Calculated properties

Calculations on PaCm2O6 (space group Immm) with r2SCAN yield a calculated band gap of 0.00 eV.
With HSE06, we obtain for trigonal Lu3BiSe2 (space group No. 164) a calculated band gap of 0.00 eV.